A nearest-neighbor N_C–Be_C pair in C [Fd-3m, cubic] (charge +1, spin 1, about C3v symmetry, nucleus: C with 4 C at 1.54 Å, 3.8 Å from the atom with the most spin, mean of 6 alike) was studied in HSE06, where its principal ¹³C hyperfine coupling constant of smallest magnitude equals 0.19 MHz, its ¹³C hyperfine principal value A_2 (intermediate in magnitude) equals 0.29 MHz, its principal ¹³C hyperfine coupling constant of largest magnitude equals 2.70 MHz and its core-polarization contribution to the ¹³C isotropic hyperfine coupling constant equals -0.73 MHz.
Within HSE06, a nearest-neighbor B_C–B_C pair in 3C-SiC (3C polytype, charge -1, spin 1/2, about C2v symmetry, nucleus: C with 4 Si at 1.88 to 1.89 Å, 6.19 Å from the atom with the most spin, mean of 2 alike) is found to have a principal ¹³C hyperfine coupling constant of smallest magnitude of 0.81 MHz, a ¹³C hyperfine principal value A_2 (intermediate in magnitude) of 0.87 MHz, a principal ¹³C hyperfine coupling constant of largest magnitude of 4.55 MHz and a core-polarization contribution to the ¹³C isotropic hyperfine coupling constant of -1.34 MHz.